crystal & case & theory & remark & ∫(ρ↑ − ρ↓) dV over the atom's Voronoi cell [electrons] \\
\hline
diamond cubic Si & substitutional Tl atom, charge 0, spin 1/2, about C3v symmetry, nucleus: Si with 3 Si at 2.33 Å and 1 Tl at 2.64 Å, with the most spin & PBEsol on HSE06 geometries & probably depends on the cell's size & 0.120 \\